DFT results

Task: estimate the r2SCAN+rVV10 result for a surface Rh atom (bonded to 9 Rh, and to I of the adsorbate; 0.1 Å above the adsorbate-free surface's top heavy atom; one of 3 alike) beside reacted HI (split into I (on Rh) and H (on Rh)) on bare (111)-oriented rhodium surface (coverage 1.01 × 10¹⁴ cm⁻²) (remark: other products may be lower).
Answer: shortest Rh-Rh bond distance 2.65 Å, maximum Rh–Rh bond length 2.75 Å and r(Rh_surf–I_ads) 2.65 Å